DFT results

Crystal  Symmetry  System  Theory  Remark  Result
clean Cu(111)  -  trichloro(propyl)silane adsorbed, 0.88 nm² cell  rev-vdW-DF2//r2SCAN+rVV10  this method missed its lab check on desorption  molecular adsorption energy (negative if bound) -0.57 eV
YAl₃N₄  Cm, monoclinic  point defect Fe_Y, an ordered alloy  r2SCAN with HSE06 band edges  such peaks were too low in GaN; this method missed its lab check on levels  emission peak if radiative (electron capture at charge +1) 1.97 eV
amorphous InGaZnO4 (cooled at 3 K/ps)  -  Zn atom (bonded to 4 O at 1.94 to 2.01 Å), defect-free, quenched sample 4  HSE06 on r2SCAN geometries  such values missed their lab check; a learned potential made the glass  quadrupole coupling C_Q of ⁶⁷Zn 18.0 MHz
non-crystalline In-Zn oxide of metal composition In:Zn = 1:5  -  O atom (neighbours Zn at 1.90 Å (which has 3 O), Zn at 1.92 Å (4 O), Zn at 2.01 Å (4 O), Zn at 2.04 Å (4 O); 2.4 Å from the defect) at an O vacancy (charge +2; the missing O was bonded to 4 Zn; nearest metals Zn at 1.9 Å, Zn at 2.3 Å, Zn at 2.3 Å, Zn at 2.6 Å and Zn at 3.1 Å)  LAK ΔSCF on r2SCAN geometries  not checked against measurements; a learned potential made the glass; without the cell's charged background, about 0.2 eV higher per unit of positive charge  core-level O 1s binding-energy shift (relative to its element's mean in the defect-free film) -0.05 eV
amorphous In-Ga-Zn oxide (In:Ga:Zn = 2:1:1)  -  Zn atom (bonded to 5 O; 3.10 Å from the defect) at interstitial H (charge -1; as H on metal; nearest metals Zn at 1.7 Å, In at 1.9 Å, In at 2.6 Å, Zn at 2.7 Å and In at 3.0 Å)  HSE06 on r2SCAN geometries  such values missed their lab check; a learned potential made the glass; usually not the lowest form at this charge  quadrupole coupling C_Q of ⁶⁷Zn 23.9 MHz
C  Fd-3m  interstitial B, in the lowest form on its migration path  HSE06  the same calculation in r2SCAN missed its lab check  relaxation volume (charge -1, Fermi level at the valence band top) 12.4 Å³; relaxation volume (charge -1, Fermi level at the conduction band bottom) 11.5 Å³
reaction CoH(tmeda)Cl* → Co(tmeda)Cl* + H* on Al/Co-terminated CoAl(110)  -  tmeda: tetramethylethylenediamine  harmonic transition-state theory on optB88-vdW//rev-vdW-DF2  the same calculation in rev-vdW-DF2 missed its lab check on barriers; the program warned about an electronic state  log10 of the forward rate constant in s⁻¹ (200 °C) 10.3; log10 of the forward rate constant in s⁻¹ (300 °C) 10.8; log10 of the forward rate constant in s⁻¹ (400 °C) 11.1
the bcc Mo(110) / one sheet of graphene / bcc W(110) junction  -  listed from the bottom up, matched at 8:11:8 surface cells, strained by up to 2.3%, each crystal's close-packed rows turned from the last one's by 11° then 11°, taking the sheet's zigzag rows  rev-vdW-DF2  the same calculation in r2SCAN missed its lab check; an idealized interface; a layer is distorted or partly rebuilt  work of adhesion (between the lower Mo and the graphene) 1.33 J/m²; work of adhesion (between the graphene and the upper W) 1.04 J/m²